Relaxed structures from a DFT study of the ligand transfer F* + Al(CH3)3 → CH3* + AlF(CH3)2, which hands CH3 to a top Zn atom (originally bonded to 4 F and 1 O; already with 1 CH3 in place of as many F; already 4.5 Å from its original site) on fluorinated wurtzite ZnO(10-10), with 11.9 F per nm²

They can include metastable forms and reference structures, such as a clean host or a free molecule. Learned potentials proposed many of the starting structures, and made any amorphous part.

A slab (AlC4F31H12O48Zn64), relaxed in r2SCAN+rVV10 with the first 72 atoms held:
160
Lattice="12.232 0 0 -5.4269 10.9622 0 0 0 30" pbc="T T F"
F 7.604 2.604 6
F 3.189 5.344 6
F -1.225 8.085 6
F 6.592 10.825 6
F 5.708 0.108 6.566
F 1.293 2.848 6.566
F 9.11 5.589 6.566
F 4.696 8.329 6.566
Zn 0.763 1.065 7.164
Zn 8.58 3.806 7.164
Zn 4.166 6.546 7.164
Zn -0.249 9.287 7.164
Zn 6.806 1.475 7.353
Zn 2.391 4.216 7.353
Zn -2.023 6.957 7.353
Zn 5.794 9.697 7.353
O 2.419 0.333 7.753
O 10.237 3.073 7.753
O 5.822 5.814 7.753
O 1.407 8.554 7.753
F 8.484 0.379 7.923
F 4.069 3.119 7.923
F -0.345 5.86 7.923
F 7.472 8.6 7.923
O 11.643 0.29 8.563
Zn 10.093 1.431 8.645
O 7.228 3.031 8.563
Zn 5.678 4.171 8.645
O 2.813 5.771 8.563
Zn 1.264 6.912 8.645
O -1.601 8.512 8.563
Zn -3.151 9.652 8.645
Zn 3.641 1.34 8.679
Zn -0.774 4.081 8.679
Zn 7.043 6.822 8.679
Zn 2.629 9.562 8.679
F 5.519 0.695 8.988
F 1.105 3.436 8.988
F 8.922 6.176 8.988
F 4.507 8.917 8.988
Zn 12.2 0.006 10.413
Zn 7.785 2.747 10.413
Zn 3.371 5.487 10.413
Zn -1.044 8.228 10.413
O 9.46 1.704 10.505
O 5.045 4.444 10.505
O 0.63 7.185 10.505
O -3.784 9.925 10.505
O 3.331 1.725 10.573
O -1.083 4.466 10.573
O 6.734 7.206 10.573
O 2.319 9.947 10.573
Zn 6.114 0.017 10.766
Zn 1.699 2.757 10.766
Zn -2.716 5.498 10.766
Zn 5.102 8.238 10.766
Zn 9.171 0.023 11.44
Zn 10.832 2.724 11.447
Zn 4.756 2.763 11.44
Zn 0.342 5.504 11.44
Zn 6.417 5.465 11.447
Zn -4.073 8.244 11.44
Zn 2.002 8.205 11.447
Zn -2.412 10.946 11.447
O 0.27 1.677 11.48
O 6.446 1.766 11.519
O 8.087 4.417 11.48
O 2.031 4.507 11.519
O -2.384 7.247 11.519
O 3.673 7.158 11.48
O -0.742 9.898 11.48
O 5.433 9.988 11.519
O 2.484 0.291 13.331
O 8.658 0.38 13.329
O 4.264 3.129 13.306
O 10.317 3.06 13.313
O -0.209 5.845 13.31
O 5.885 5.805 13.325
O 1.476 8.541 13.322
O 7.635 8.593 13.316
Zn -0.239 9.513 13.344
Zn 0.823 1.359 13.353
Zn 6.997 1.431 13.378
Zn 2.582 4.146 13.371
Zn 8.639 4.079 13.353
Zn 4.202 6.839 13.351
Zn -1.883 6.875 13.396
Zn 5.957 9.616 13.374
Zn 3.949 1.353 14.005
Zn -0.487 4.109 14.117
Zn 7.321 6.854 14.085
Zn 2.846 9.63 14.126
O 5.585 0.306 14.178
O 11.69 0.332 14.285
Zn 10.039 1.389 14.347
O 1.168 3.098 14.251
O 2.832 5.832 14.312
O 8.94 5.798 14.306
O -1.605 8.549 14.334
O 4.497 8.589 14.251
O 7.3 3.086 14.36
Zn 5.62 4.116 14.367
Zn 1.138 6.853 14.354
Zn -3.265 9.599 14.421
F 3.35 1.904 15.789
F -1.232 4.459 15.918
F 6.648 7.463 15.87
F 2.28 10.229 16.042
Zn 0.067 0.103 16.148
Zn 3.481 5.58 16.129
O 0.614 7.259 16.133
Zn 4.807 8.265 16.145
Zn 0.31 10.942 16.089
O 9.532 1.76 16.181
Zn 1.525 2.735 16.164
Zn 7.835 2.761 16.249
O 5.089 4.511 16.182
Zn 9.279 5.384 16.2
Zn -0.982 8.26 16.219
O -3.853 9.878 16.261
F 6.065 1.831 16.647
F -2.621 7.204 16.89
F 5.227 10.053 16.872
O 0.184 1.766 16.968
F 2.502 4.133 17.088
O 3.675 7.182 17.136
O -0.876 9.942 17.056
O 8.009 4.426 17.226
Zn 9.003 0.335 17.354
Zn 10.853 2.767 17.425
Zn 4.447 2.957 17.402
Zn 1.903 7.717 17.382
Zn 6.281 5.351 17.494
Zn 7.998 8.358 17.477
Zn -2.494 10.721 17.667
F 3.386 1.556 18.249
F 6.92 6.988 18.3
F 8.126 1.838 18.374
F 5.559 3.926 18.698
F 3.141 10.004 18.69
F -3.46 9.504 18.835
H -1.872 4.891 18.892
C -1.353 3.934 18.989
H 5.821 0.507 19.055
Zn 8.038 3.687 19.129
H -0.288 4.16 19.111
F 1.248 8.309 19.072
H -1.683 3.457 19.913
Al 1.947 9.661 20.007
C 6.064 0.135 20.055
H -0.305 10.757 20.497
H 6.395 1 20.637
C 7.925 4.347 20.931
H 8.413 5.319 21.017
H 6.878 4.45 21.211
H 3.635 8.137 21.181
C 2.939 8.919 21.5
H 8.408 3.652 21.619
H 3.529 9.676 22.024
H 2.275 8.471 22.245

A slab (AlC4F31H12O48Zn64), relaxed in r2SCAN+rVV10 with the first 72 atoms held:
160
Lattice="12.232 0 0 -5.4269 10.9622 0 0 0 30" pbc="T T F"
F 7.604 2.604 6
F 3.189 5.344 6
F -1.225 8.085 6
F 6.592 10.825 6
F 5.708 0.108 6.566
F 1.293 2.848 6.566
F 9.11 5.589 6.566
F 4.696 8.329 6.566
Zn 0.763 1.065 7.164
Zn 8.58 3.806 7.164
Zn 4.166 6.546 7.164
Zn -0.249 9.287 7.164
Zn 6.806 1.475 7.353
Zn 2.391 4.216 7.353
Zn -2.023 6.957 7.353
Zn 5.794 9.697 7.353
O 2.419 0.333 7.753
O 10.237 3.073 7.753
O 5.822 5.814 7.753
O 1.407 8.554 7.753
F 8.484 0.379 7.923
F 4.069 3.119 7.923
F -0.345 5.86 7.923
F 7.472 8.6 7.923
O 11.643 0.29 8.563
Zn 10.093 1.431 8.645
O 7.228 3.031 8.563
Zn 5.678 4.171 8.645
O 2.813 5.771 8.563
Zn 1.264 6.912 8.645
O -1.601 8.512 8.563
Zn -3.151 9.652 8.645
Zn 3.641 1.34 8.679
Zn -0.774 4.081 8.679
Zn 7.043 6.822 8.679
Zn 2.629 9.562 8.679
F 5.519 0.695 8.988
F 1.105 3.436 8.988
F 8.922 6.176 8.988
F 4.507 8.917 8.988
Zn 12.2 0.006 10.413
Zn 7.785 2.747 10.413
Zn 3.371 5.487 10.413
Zn -1.044 8.228 10.413
O 9.46 1.704 10.505
O 5.045 4.444 10.505
O 0.63 7.185 10.505
O -3.784 9.925 10.505
O 3.331 1.725 10.573
O -1.083 4.466 10.573
O 6.734 7.206 10.573
O 2.319 9.947 10.573
Zn 6.114 0.017 10.766
Zn 1.699 2.757 10.766
Zn -2.716 5.498 10.766
Zn 5.102 8.238 10.766
Zn 9.171 0.023 11.44
Zn 10.832 2.724 11.447
Zn 4.756 2.763 11.44
Zn 0.342 5.504 11.44
Zn 6.417 5.465 11.447
Zn -4.073 8.244 11.44
Zn 2.002 8.205 11.447
Zn -2.412 10.946 11.447
O 0.27 1.677 11.48
O 6.446 1.766 11.519
O 8.087 4.417 11.48
O 2.031 4.507 11.519
O -2.384 7.247 11.519
O 3.673 7.158 11.48
O -0.742 9.898 11.48
O 5.433 9.988 11.519
O 2.494 0.308 13.341
O 8.662 0.373 13.329
O 10.303 3.036 13.318
O 4.25 3.101 13.309
Zn 8.647 4.083 13.334
O -0.216 5.832 13.304
O 5.887 5.808 13.319
Zn 4.196 6.819 13.338
O 1.465 8.522 13.317
O 7.643 8.62 13.314
Zn 0.814 1.353 13.362
Zn 6.991 1.406 13.374
Zn 2.576 4.13 13.375
Zn -1.865 6.899 13.388
Zn -0.224 9.547 13.367
Zn 5.97 9.651 13.377
Zn 3.976 1.329 14.065
Zn -0.513 4.105 14.123
Zn 7.315 6.875 14.064
Zn 2.871 9.598 14.075
O 1.148 3.1 14.248
O 4.528 8.57 14.206
O 5.624 0.303 14.28
O 11.674 0.353 14.335
O 7.27 3.101 14.296
Zn 5.59 4.124 14.345
O 2.851 5.812 14.33
O 8.936 5.817 14.257
Zn 1.146 6.824 14.342
O -1.605 8.57 14.327
Zn 10.003 1.396 14.404
Zn -3.263 9.618 14.436
F 3.326 1.943 15.812
F -1.286 4.403 15.904
F 6.695 7.498 15.862
F 2.373 10.014 15.995
Zn 9.28 5.415 16.132
Zn 3.551 5.559 16.147
O 0.558 7.164 16.117
Zn 4.829 8.207 16.083
Zn 0.063 0.115 16.207
O 9.369 1.733 16.218
Zn 1.477 2.766 16.157
Zn 7.786 2.843 16.151
O 5.149 4.478 16.19
Zn -0.96 8.28 16.201
Zn 0.476 10.949 16.226
O -3.85 9.901 16.282
F 6.137 1.869 16.787
F -2.598 7.209 16.871
F 5.213 9.981 16.869
O 0.157 1.801 17.004
O -0.837 9.95 17.042
F 2.474 4.157 17.073
O 3.677 7.191 17.119
O 8.09 4.418 17.221
Zn 1.894 7.686 17.282
Zn 9.045 0.198 17.385
Zn 4.397 2.972 17.415
Zn 8.009 8.338 17.463
Zn 10.765 2.563 17.594
Zn 6.338 5.216 17.631
Zn -2.454 10.69 17.69
H -0.534 4.578 18.204
F 3.404 1.529 18.268
F 6.989 6.926 18.294
F 1.888 10.88 18.293
F 10.002 1.089 18.769
F 5.219 4.109 18.763
F -3.402 9.434 18.834
C -1.323 4.205 18.867
F 1.239 8.406 18.926
Zn 8.88 3.619 18.991
H -1.856 5.137 19.121
H 6.924 2.261 19.803
H -0.858 3.84 19.783
Al 1.486 9.949 19.79
H 4.927 0.583 20.088
H 3.991 9.398 20.054
H -1.032 9.873 20.222
C 7.625 2.945 20.286
C -0.222 10.563 20.483
C 3.192 9.766 20.71
H 7.039 3.737 20.752
H 8.175 2.4 21.054
H 3.546 10.714 21.121
H 3.127 9.057 21.541
H -0.225 10.655 21.572

A slab (C2F30H6O48Zn64), relaxed in r2SCAN+rVV10 with the first 72 atoms held:
150
Lattice="12.232 0 0 -5.4269 10.9622 0 0 0 30" pbc="T T F"
F 7.604 2.604 6
F 3.189 5.344 6
F -1.225 8.085 6
F 6.592 10.825 6
F 5.708 0.108 6.566
F 1.293 2.848 6.566
F 9.11 5.589 6.566
F 4.696 8.329 6.566
Zn 0.763 1.065 7.164
Zn 8.58 3.806 7.164
Zn 4.166 6.546 7.164
Zn -0.249 9.287 7.164
Zn 6.806 1.475 7.353
Zn 2.391 4.216 7.353
Zn -2.023 6.957 7.353
Zn 5.794 9.697 7.353
O 2.419 0.333 7.753
O 10.237 3.073 7.753
O 5.822 5.814 7.753
O 1.407 8.554 7.753
F 8.484 0.379 7.923
F 4.069 3.119 7.923
F -0.345 5.86 7.923
F 7.472 8.6 7.923
O 11.643 0.29 8.563
Zn 10.093 1.431 8.645
O 7.228 3.031 8.563
Zn 5.678 4.171 8.645
O 2.813 5.771 8.563
Zn 1.264 6.912 8.645
O -1.601 8.512 8.563
Zn -3.151 9.652 8.645
Zn 3.641 1.34 8.679
Zn -0.774 4.081 8.679
Zn 7.043 6.822 8.679
Zn 2.629 9.562 8.679
F 5.519 0.695 8.988
F 1.105 3.436 8.988
F 8.922 6.176 8.988
F 4.507 8.917 8.988
Zn 12.2 0.006 10.413
Zn 7.785 2.747 10.413
Zn 3.371 5.487 10.413
Zn -1.044 8.228 10.413
O 9.46 1.704 10.505
O 5.045 4.444 10.505
O 0.63 7.185 10.505
O -3.784 9.925 10.505
O 3.331 1.725 10.573
O -1.083 4.466 10.573
O 6.734 7.206 10.573
O 2.319 9.947 10.573
Zn 6.114 0.017 10.766
Zn 1.699 2.757 10.766
Zn -2.716 5.498 10.766
Zn 5.102 8.238 10.766
Zn 9.171 0.023 11.44
Zn 10.832 2.724 11.447
Zn 4.756 2.763 11.44
Zn 0.342 5.504 11.44
Zn 6.417 5.465 11.447
Zn -4.073 8.244 11.44
Zn 2.002 8.205 11.447
Zn -2.412 10.946 11.447
O 0.27 1.677 11.48
O 6.446 1.766 11.519
O 8.087 4.417 11.48
O 2.031 4.507 11.519
O -2.384 7.247 11.519
O 3.673 7.158 11.48
O -0.742 9.898 11.48
O 5.433 9.988 11.519
O 2.464 0.287 13.326
O 8.659 0.395 13.311
O 10.318 3.046 13.326
O 4.251 3.146 13.304
Zn 8.638 4.066 13.347
O 5.889 5.803 13.326
O -0.183 5.857 13.34
O 1.471 8.536 13.31
O 7.654 8.593 13.314
Zn -0.234 9.519 13.346
Zn 0.803 1.357 13.359
Zn 6.985 1.419 13.376
Zn 2.567 4.164 13.381
Zn 4.197 6.823 13.354
Zn -1.869 6.879 13.396
Zn 5.98 9.618 13.364
Zn 3.908 1.378 13.989
Zn -0.494 4.113 14.124
Zn 7.337 6.845 14.061
Zn 2.882 9.614 14.051
O 5.541 0.331 14.161
O 4.527 8.582 14.226
O 11.682 0.324 14.301
O 1.161 3.095 14.253
O 7.282 3.085 14.345
O 2.833 5.833 14.338
O 8.953 5.787 14.297
Zn 10.025 1.374 14.375
Zn 5.601 4.124 14.382
Zn 1.154 6.876 14.41
O -1.592 8.548 14.351
Zn -3.257 9.6 14.428
F 3.335 1.871 15.804
F -1.241 4.436 15.934
F 6.734 7.501 15.851
F 2.217 10.264 15.857
Zn 5.681 0.008 16.065
Zn 4.897 8.246 16.113
Zn 0.047 0.08 16.171
O 9.477 1.677 16.216
Zn 1.499 2.724 16.165
Zn 7.827 2.729 16.208
O 5.084 4.508 16.199
Zn 9.264 5.365 16.191
Zn 3.466 5.606 16.185
O 0.742 7.426 16.195
Zn -0.953 8.269 16.229
O -3.845 9.882 16.269
F 6.092 1.819 16.709
F -2.573 7.179 16.881
F 5.2 10.046 16.909
O 0.157 1.757 16.968
F 2.497 4.108 17.081
O 3.704 7.235 17.095
O -0.855 9.945 17.096
O 8.037 4.357 17.226
Zn 2.079 8.218 17.22
Zn 8.886 0.225 17.392
Zn 10.785 2.696 17.432
Zn 4.417 2.958 17.406
Zn 8.036 8.328 17.467
Zn 6.303 5.262 17.556
Zn -2.499 10.715 17.661
F 3.407 1.531 18.274
F 6.979 6.929 18.271
F 2.639 9.708 18.293
F 8.231 1.704 18.528
F 5.457 3.934 18.737
F -3.437 9.468 18.832
C -1.33 3.873 18.994
H -0.254 4.086 19.002
H -1.834 4.843 18.956
Zn 8.238 3.598 19.125
H -1.558 3.403 19.953
C 7.932 4.409 20.845
H 8.249 5.452 20.835
H 6.87 4.364 21.085
H 8.492 3.88 21.616
